DFT results

crystal; case; functional; remark; result
Fe–Mo pair (neutral atoms, isolated); lowest-energy state found, zero impact parameter, as a function of c.m. collision energy; scalar-relativistic MP2; "not checked against measurements; less sure, as one determinant describes the pair poorly; far from CCSD(T), as second order isn't enough"; "distance of closest approach (at 3 eV) 1.374 Å; distance of closest approach (at 10 eV) 1.304 Å; distance of closest approach (at 30 eV) 1.183 Å"
an isolated pair of neutral Tc and In atoms; lowest electronic state found; scalar-relativistic r²SCAN; -; "energy of the next electron configuration found above the lowest (1.6 Å apart) 0.31 eV; energy of the next electron configuration found above the lowest (1.8 Å apart) 0.75 eV; energy of the next electron configuration found above the lowest (2.2 Å apart) 0.73 eV; energy of the next electron configuration found above the lowest (2.4 Å apart) 0.32 eV"
antiparallel bilayer of ZrS2 on H-MoTe2 in AbA CbA stacking; stacking listed bottom to top, anions in uppercase, layers strained to a common in-plane lattice constant; optB86b-vdW; "not checked against measurements; rough, as the gap is nearly or fully closed; sensitive to the choice of valence shells"; "energy relative to AbA BaC stacking -21.42 meV per unit cell; interlayer spacing between the facing atomic planes 3.093 Å"
gaseous TeOCl⁺; singlet, cation of: chlorooxotellurium; ωB97X-D3(BJ); -; zero-point energy 0.105 eV
bare Mo(110); "O atom (in OH; bonded to H, and to 3 Mo of the surface; one of 2 alike) of reacted H2O2 (split into 2 × OH (on Mo)), coverage 0.89 per nm²"; PBEsol ΔSCF on r²SCAN+rVV10 geometries; "not checked against measurements; other products may be lower"; core-level O 1s binding-energy shift (relative to O bonded to H and O in gaseous H2O2, after adding the adsorbate-free surface's work function) -3.73 eV
gas-phase reaction AgCl(CNMe) → AgCl + CNMe; CNMe: methyl isocyanide; a collision-limit estimate on PBE0-D3(BJ); not checked against measurements; "log10 of an upper bound on the high-pressure rate constant in s⁻¹ (200 °C) -0.4; log10 of an upper bound on the high-pressure rate constant in s⁻¹ (300 °C) 2.8; log10 of an upper bound on the high-pressure rate constant in s⁻¹ (400 °C) 5.0"
reaction Al(acac)* → Al* + acac* on Al-terminated θ-CuAl2(001) precovered with 10.9 O per nm²; 1.46 nm² cell, acac: acetylacetonate; rev-vdW-DF2; "this method puts whole depositions too far uphill; the surface itself rearranges; the layer rearranges into a lower form than its reference; the layer has a lower arrangement that the search missed; may include a further rebuilding of the surface"; reaction energy (each species adsorbed separately) -0.39 eV
bare C54-TiSi2(001); "surface Ti atom (bonded to 7 Si, and to O of the adsorbate; level with the adsorbate-free surface's top heavy atom) beside intact adsorbed acetone, coverage 0.64 per nm²"; r²SCAN ΔSCF on r²SCAN+rVV10 geometries; "its lab check passed, but had no case like this; the thin slab distorts; the surface is metastable, as it has a lower form"; "core-level Ti 2p3/2 binding-energy shift (relative to the substrate's own line) 0.58 eV; initial-state part of the Ti 2p3/2 shift (relative to the substrate's own line) 0.91 eV; final-state (screening) part of the Ti 2p3/2 shift (relative to the substrate's own line) -0.33 eV"
gaseous RhCp(C2Me2)(CO); name: (2-butyne)(carbonyl)(cyclopentadienyl)rhodium; B2GP-PLYP-D3(BJ)//ωB97X-D3(BJ); not checked against measurements; "vertical ionization energy 7.26 eV; adiabatic ionization energy 6.91 eV; adiabatic electron affinity (the anion is rearranged) 0.01 eV; anion vertical detachment energy (the anion is rearranged) 2.52 eV"
initially bare Si(100), with buckled dimers (p(2×2)), after adsorbing 5.1 Cl per nm²; removal of one surface atom as SiCl4(g), 1.18 nm² cell; r²SCAN+rVV10; "not checked against measurements; an upper bound"; removal energy (at the easiest site found, with any ligands taken from the surface) 5.87 eV
gaseous SbOCl; name: chlorooxoantimony; ωB97X-D3(BJ); -; "Sb-O distance 1.784 Å; Sb-Cl distance 2.342 Å; Cl-Sb-O angle 104 degrees"
gaseous ZrCl3(OtBu); name: (tert-butoxo)trichlorozirconium; ωB97M-V//ωB97X-D3(BJ); -; "Zr 4d share of the extra electron's orbital in the relaxed anion 69 %; Zr 5s share of the extra electron's orbital in the relaxed anion 14 %; Cl 3p share of the extra electron's orbital in the relaxed anion 9 %; share of the extra electron's orbital in the relaxed anion that lies outside the free atoms' occupied shells 6 %; root-mean-square radius of the extra electron's orbital in the relaxed anion 1.7 Å"
amorphous mixed oxide of indium, gallium and zinc in the atomic proportions 1:4:1; O atom (bonded to 3 Ga at 1.81 to 1.94 Å), defect-free quenched configuration #1; r²SCAN with semicore states; "such values missed their lab check; a learned potential made the glass"; quadrupole coupling C_Q of ¹⁷O 4.83 MHz
gas-phase ligand exchange RhCp(CO)2 + AlCl3 → RhCl(CO)2 + AlCpCl2; -; transition-state theory with Eckart tunneling on PBE0-D3(BJ)//ωB97X-D3(BJ); "not checked against measurements; in ωB97M-V at 300 °C it's limited by the products' separation, so only an upper bound"; "log10 of the rate constant in cm³ molecule⁻¹ s⁻¹ (100 °C, high-pressure limit) -28.2; log10 of the rate constant in cm³ molecule⁻¹ s⁻¹ (200 °C, high-pressure limit) -23.9; log10 of the rate constant in cm³ molecule⁻¹ s⁻¹ (300 °C, high-pressure limit) -21.2; log10 of the rate constant in cm³ molecule⁻¹ s⁻¹ (400 °C, high-pressure limit) -19.2"
single Ta dopant replacing a host atom 5.4 Å under the Cu(100) surface; -; rev-vdW-DF2; this method missed its lab check on pure metals; substitution energy (Ta taken from solid Ta, Cu returned to solid Cu) 1.08 eV
gaseous HfEt(NMe2); name: (dimethylamido)(ethyl)hafnium; ωB97M-V//ωB97X-D3(BJ); the spin-orbit correction may lower a closed shell slightly too much; change in the cation's energy on relaxing from the neutral's geometry (the cation is rearranged) -0.36 eV
Cl-adsorbed cubic TaN(100) (θ = 20.8 Cl/nm², initially adsorbate-free surface); reaction HCl(g) → Cl(surface) + 1/2 H2(g), A = 0.77 nm² per surface cell; rev-vdW-DF2//r²SCAN+rVV10; "not checked against measurements; a rebuilt layer, which a real surface needn't reach; r2SCAN+rVV10's magnetism here may be an artefact; the slab may be too thin; the starting surface has a lower form"; mean reaction energy (from zero up to this coverage) -1.24 eV
gaseous WEtCl5; name: pentachloro(ethyl)tungsten; binary-encounter-Bethe (BEB) theory on Hartree-Fock orbitals with an ωB97M-V threshold; "not checked against measurements; Hartree-Fock's electronic state may differ from DFT's"; "total electron-impact ionization cross section at 70 eV 24.1 Å²; total electron-impact ionization cross section at 100 eV 23.3 Å²; total electron-impact ionization cross section at 200 eV 18.4 Å²; total electron-impact ionization cross section at 500 eV 10.7 Å²; total electron-impact ionization cross section at 1000 eV 6.44 Å²"
intermediate formed when TiCl4 undergoes gas-phase ligand exchange with Al(CH3)3 to yield Ti(CH3)Cl3 and Al(CH3)2Cl; spin multiplicity 1, containing both the breaking and the forming bonds; PW6B95-D3(BJ)//ωB97X-D3(BJ); not checked against measurements; enthalpy at 298 K relative to the separated reactants -44.4 kJ/mol
InGaZnO4 in the amorphous phase; "In atom (bonded to 4 O and 1 H; to 5 O without the defect; 2.00 Å from the defect) at interstitial H (charge -1; as H on metal; nearest metals Ga at 1.8 Å, In at 2.0 Å, Zn at 2.3 Å, Ga at 2.9 Å and In at 3.2 Å)"; DFT-r2SCAN; "not checked against measurements; a learned potential made the glass; usually not the lowest form at this charge; includes a lasting rearrangement of the glass; without the cell's charged background, about 0.2 eV higher per unit of positive charge; with the core hole its sign may differ"; "initial-state In 1s binding-energy shift (relative to its element's mean in the defect-free film) 0.36 eV; initial-state In 1s binding-energy shift (relative to the same atom without the defect) -0.37 eV"
OH-terminated amorphous HfO2 (6.7 OH nm⁻²); "C atom (bonded to 2 H and 2 C; one of 2 alike) of intact adsorbed butanal, adsorbate coverage of 0.84 per nm²"; HSE06 ΔSCF on r²SCAN+rVV10 geometries; "its lab check passed, but had no case like this; one small patch, and a learned potential made the glass; a bond of the surface opens"; core-level C 1s binding energy (from the vacuum level of the adsorbate-free surface, calibrated to one measured line) 289.46 eV
B–N pair (neutral atoms, isolated); μ < 0 if N is δ−, lowest-energy electronic solution found; scalar-relativistic r²SCAN; -; "dipole moment (0.05 Å apart) 0.15 D; dipole moment (0.07 Å apart) 0.22 D; dipole moment (0.1 Å apart) 0.07 D; dipole moment (0.125 Å apart) -0.86 D; dipole moment (0.15 Å apart) 0.94 D; dipole moment (0.2 Å apart) 2.52 D"
gas-phase dissociation Nb(NtBu)(OH)2 → Nb(OH)2 + NtBu; -; ωB97M-V//ωB97X-D3(BJ); not checked against measurements; bond dissociation energy at 0 K 5.09 eV
Zn–Kr pair (neutral atoms, isolated); lowest-energy state found, with respect to the isolated atoms; scalar-relativistic LDA; not checked against measurements; "interaction energy (0.25 Å apart) 10928.0 eV; interaction energy (0.3 Å apart) 7129.5 eV; interaction energy (0.35 Å apart) 4727.1 eV; interaction energy (0.4 Å apart) 3287.0 eV; interaction energy (0.45 Å apart) 2359.6 eV; interaction energy (0.5 Å apart) 1717.7 eV"